r²SCAN predicts that Na3YbSi2O7 in P63/m has a computed least direct gap of 0.85 eV and a computed band gap with spin-orbit coupling of 0.54 eV.